First-principles data

amorphous Fe0.63Zr0.2P0.17; r2SCAN meta-GGA (remark: a learned potential made the glass); isochoric specific heat capacity from harmonic phonons at 500 K: 0.409 kJ/(kg K); isochoric specific heat capacity from harmonic phonons at 600 K: 0.413 kJ/(kg K)
amorphous Si49Al26B25 oxide; r2SCAN+rVV10 (remark: a learned potential made the glass); mean Born effective charge of aluminum: 2.67 e; mean Born effective charge of boron: 2.19 e; mean Born effective charge of oxygen: -1.61 e; mean Born effective charge of silicon: 3.21 e